Calculated properties

[r²SCAN] CoNiPt₄ (No. 129): calculated band gap = 0.00 eV
[HSE06] AgTe₂Y (No. 164): calculated band gap = 1.23 eV
[HSE06] MoPt (Pmma): calculated band gap = 0.00 eV
[HSE06] InN₂Ti₆Tl (No. 123), 1/1 SL: calculated band gap = 0.00 eV